Calculated properties

Ag by SevenNet-l3i5 (machine-learned potential) => Hill shear modulus 21.59 GPa, modulus of elasticity (Hill average) 60.12 GPa, C11 111.1 GPa, C12 84.25 GPa, C44 29.71 GPa; vs observed: shear modulus 28 GPa (fcc), Young's modulus 79 GPa (polycrystal, 291 K, worked, static or longitudinal vibrations), C11 124 GPa (A1, single crystal, 298 K, adiabatic), C12 94 GPa (fcc, single crystal, 300 K), C44 46 GPa (fcc, single crystal)
InAl2BAs4 [R3m] by PET-MAD-S 1.6 (machine-learned potential) => Hill shear modulus 38.00 GPa, modulus of elasticity (Hill average) 96.76 GPa, C11 118.1 GPa, C12 44.02 GPa, C13 39.25 GPa, C33 163.7 GPa
TaTi3Si4 [Pmmm] by PET-OMat-S (machine-learned potential) => Hill shear modulus 53.47 GPa, modulus of elasticity (Hill average) 142.4 GPa
Cs2TiCl6 [Fm-3m] by r²SCAN => Hill shear modulus 6.46 GPa, modulus of elasticity (Hill average) 16.48 GPa, C11 18.69 GPa, C12 9.01 GPa, C44 7.83 GPa
ordered GaP0.5As0.25Sb0.25 [Amm2], cell parameters taken from In4P2AsSb by PET-OMat-S (machine-learned potential) => Hill shear modulus 26.89 GPa, modulus of elasticity (Hill average) 52.86 GPa, νH -0.017, vL (polycrystal) 3.750 km/s, S-wave velocity of the polycrystalline material 2.674 km/s, Debye characteristic temperature from elastic data 278.5 K
ordered TiSi0.75Ge0.25 [P2/m] by MACE-MPA-0 (machine-learned potential) (remark: doubtful) => Hill shear modulus 42.84 GPa, modulus of elasticity (Hill average) 115.0 GPa, νH 0.342, vL (polycrystal) 6.062 km/s, S-wave velocity of the polycrystalline material 2.973 km/s, Debye characteristic temperature from elastic data 403.8 K
Sr2CaMoO6 [Fm-3m] by GGA-PBEsol => Hill shear modulus 38.08 GPa, modulus of elasticity (Hill average) 103.8 GPa, C11 264.1 GPa, C12 57.77 GPa, C44 16.57 GPa
Mg4Se3S [Pm-3m] by optB88-vdW => Hill shear modulus 46.02 GPa, modulus of elasticity (Hill average) 111.1 GPa, C11 125.5 GPa, C12 32.09 GPa, C44 45.56 GPa
Cu2GaScO4 [P-3m1], cell parameters taken from Cu2GaAlO4 by GGA-PBEsol => Hill shear modulus 39.62 GPa, modulus of elasticity (Hill average) 112.7 GPa, C11 317.4 GPa, C12 145.2 GPa, C13 183.8 GPa
CsCl-type FeAl by MACE-MPA-0 (machine-learned potential) => Hill shear modulus 90.31 GPa, modulus of elasticity (Hill average) 223.0 GPa, C11 201.1 GPa, C12 109.3 GPa, C44 141.7 GPa, νH 0.234; vs observed: Young's modulus 263 GPa (ordered bcc)
Sr2AlBiO6 [P4/mmm] by MACE-MPA-0 (machine-learned potential) => Hill shear modulus 83.92 GPa, modulus of elasticity (Hill average) 206.3 GPa, C11 249.8 GPa, C12 56.64 GPa, C13 69.34 GPa, C33 252.6 GPa
Sn3Sb5 [P4mm] by PET-MAD-S 1.6 (machine-learned potential) => Hill shear modulus 17.60 GPa, modulus of elasticity (Hill average) 45.48 GPa
ScN [P6_3/mmc] by LDA => Hill shear modulus 73.10 GPa, modulus of elasticity (Hill average) 193.5 GPa, νH 0.324
Ge4Si [R-3m] by GFN1-xTB (tight binding) => Hill shear modulus 36.26 GPa, modulus of elasticity (Hill average) 93.10 GPa, C11 124.9 GPa, C12 48.39 GPa, C13 42.43 GPa, C33 129.0 GPa
Pb2ZrSiO6 [Amm2] by MACE-MPA-0 (machine-learned potential) => Hill shear modulus 34.96 GPa, modulus of elasticity (Hill average) 91.64 GPa, νH 0.311, vL (polycrystal) 4.148 km/s, S-wave velocity of the polycrystalline material 2.174 km/s, Debye characteristic temperature from elastic data 299.4 K
ferroelectric LiTaO3 [R3c] by SevenNet-l3i5 (machine-learned potential) => Hill shear modulus 71.49 GPa, modulus of elasticity (Hill average) 179.0 GPa, C11 210.1 GPa, C12 59.40 GPa, C13 78.03 GPa, C33 236.2 GPa; vs observed: shear modulus 92.02 GPa (trigonal, 298 K, Hill average of single-crystal elastic constants), Young's modulus 200 GPa (approximate value), C11 228 GPa (single crystal, 298 K, constant electric field), C12 47 GPa (trigonal, single crystal, constant electric field), C13 81.2 GPa (trigonal, single crystal), C33 277 GPa (trigonal, single crystal)